Computed values

At the OFR2 level, the N_C defect (site 1 of 2) in ZrTi5C6 in C2/m (1 in every 18 substituted) shows a N(E) within ~0.4 eV of EF of 0.165 states/eV per atom.

At the PBEsol level, the Hf_Zr defect in CrZrCN in R3m (25% Hf-doped) (remark: not the ground state) shows a N(E) within ~0.4 eV of EF of 0.555 states/eV per atom, a spin polarization P close to the Fermi level of 49.21 %, a cell spin magnetic moment of 8.675 μB and a highest spin magnetic moment among all atomic sites of 2.024 μB.

According to LDA, the neutral Pd_Te defect (4-fold site) in Pd3Te8 in R-3 (33 atoms per supercell) has a N(E) within ~0.4 eV of EF of 0.551 states/eV per atom.

According to r²SCAN, the Ge_In defect (next to 3 Cu, 6 In and 2 Ni) in NiCuIn3 in P3m1 (1 in every 18 substituted) (remark: doubtful) has a N(E) within ~0.4 eV of EF of 0.264 states/eV per atom.

At the HISS level, the Ti_Zr defect in Hf2Zr2Al3 in P6/mmm (1 in every 12 substituted) shows a N(E) within ~0.4 eV of EF of 0.374 states/eV per atom.

At the PBEsol level, the Sn_Mg defect in Mg2PdNi in P4/mmm (1 in every 16 substituted) shows a N(E) within ~0.4 eV of EF of 0.385 states/eV per atom.

According to LDA, the neutral O_i defect in BaSrCoWO6 in F-43m (40 atoms per supercell) (remark: not the ground state) has a N(E) within ~0.4 eV of EF of 0.340 states/eV per atom, a spin polarization P close to the Fermi level of -89.89 %, a cell spin magnetic moment of 12 μB and a highest spin magnetic moment among all atomic sites of 2.550 μB.

According to TPSS, a neutral Zr vacancy (site 2 of 3) in Zr3TiC2Sn2 in P3m1 (32-atom cell) has a N(E) within ~0.4 eV of EF of 0.367 states/eV per atom.

At the r²SCAN level, the Co_Pd defect in Ti2PdIn in P4/mmm (1 in every 8 substituted) shows a N(E) within ~0.4 eV of EF of 0.783 states/eV per atom, a spin polarization P close to the Fermi level of -3.83 %, a cell spin magnetic moment of 0.639 μB and a highest spin magnetic moment among all atomic sites of 1.538 μB.

According to PBEsol, S substituting for C in VMoC in Pca21 (1 in 8) has a N(E) within ~0.4 eV of EF of 0.625 states/eV per atom.

According to AM05, ZrRhIn in Amm2 has a N(E) within ~0.4 eV of EF of 0.757 states/eV per atom.

At the optB86b-vdW level, Zr5BSn3 in P6_3/mcm shows a N(E) within ~0.4 eV of EF of 0.624 states/eV per atom.

At the r²SCAN+SOC level, a neutral Sb vacancy (next to 3 Cu) in Ba2PtCuSb2 in P-6m2 (24-atom cell) shows a N(E) within ~0.4 eV of EF of 0.339 states/eV per atom.

According to r²SCAN, Mo substituting for Zr (3-fold site) in Zr3C2Sn in P63/mmc (1 in 18) has a N(E) within ~0.4 eV of EF of 0.329 states/eV per atom.

At the LDA level, PtAlO4 in Pmmm shows a N(E) within ~0.4 eV of EF of 0.511 states/eV per atom.

According to PBEsol, the Al_Ge defect in ordered Hf2Sn0.5Ge0.5 in P4/mcc (12.5% Al-doped) has a N(E) within ~0.4 eV of EF of 0.530 states/eV per atom.